First-principles data

Crystal & Case & Method & Remark & Result \\
\hline
gaseous RuF6 & name: ruthenium hexafluoride & r2SCAN-D4//ωB97X-D3(BJ) & not checked against measurements; the double hybrid and the other functionals disagree & vertical ionization energy 12.56 eV \\
amorphous oxide with a metal composition of In:Ga:Zn = 3:1:1 & O atom (bonded to 1 In, 1 Ga and 1 Zn; 3.04 Å from the defect) at an O vacancy holding one H (charge +1; as H on metal; the missing O was bonded to 2 In and 2 Zn; nearest metals Zn at 1.8 Å, In at 2.2 Å, Zn at 2.6 Å, In at 3.1 Å and Ga at 3.1 Å) & LAK on r2SCAN geometries & such values missed their lab check; a learned potential made the glass & nuclear quadrupole coupling constant C_Q of ¹⁷O 4.69 MHz \\
MoO$_{2}$Cl$_{2}$ on p(2×2)-O/Ru(0001), 0.25 ML O in hcp hollows & coverage 0.99 per nm², intact & rev-vdW-DF2 & not checked against measurements; at best metastable, as a reacted form is lower in r2SCAN+rVV10 & energy of adsorption, negative when adsorption is favorable -2.01 eV \\
amorphous InGaZnO4 of low density (5.24 g/cm³) & Ga atom (bonded to 4 O at 1.82 to 1.89 Å), defect-free, quenched sample 1 & r2SCAN & such values missed their lab check; a learned potential made the glass & ⁷¹Ga NMR quadrupolar coupling parameter C_Q 16.3 MHz; quadrupolar asymmetry parameter η$_{Q}$ 0.83 \\
AlN (wurtzite), Cr content 33.3% of cation sites & stress-free, one quasi-random Al32Cr16N48 cell, uniform polarization reversal through the layered hexagonal structure & r2SCAN & not checked against measurements; a structure has almost no gap, so the k-mesh may be too coarse; an electronic state is unsure & energy barrier for polarization reversal 57.1 meV per formula unit; E$_{reversed}$ − E$_{initial}$ (dopants fixed in place) 2.4 meV per formula unit \\
the gas-phase reaction InH2(NHMe) → InH3 + HN=CH2 & - & transition-state theory on ωB97M-V//PBE0-D3(BJ) & not checked against measurements & log10(k∞/s⁻¹) at 200 °C -3.2; log10(k∞/s⁻¹) at 300 °C -0.4; log10(k∞/s⁻¹) at 400 °C 1.6 \\
amorphous indium-gallium oxide (1:1 In:Ga) & O atom (neighbours Ga at 1.81 Å (which has 4 O), In at 2.11 Å (6 O), In at 2.16 Å (6 O)), defect-free, quenched sample 2, rearranged to a lower form, 1 eV broadening, energy scale calibrated to ZnO's measured peak & LAK with a full core hole on r2SCAN geometries & not checked against measurements; a learned potential made the glass & σ$_{peak}$ (O K-edge absorption, 1st of 2 peaks) 1.02 Mb; O K-edge absorption cross section at the 2nd of 2 peaks 0.78 Mb \\
the gas-phase dissociative ionization e⁻ + MoSF2 → MoSF⁺ + F + 2 e⁻ & - & PBE0-D3(BJ)//ωB97X-D3(BJ) & not checked against measurements & thermochemical reaction threshold ΔE(0 K) 13.70 eV \\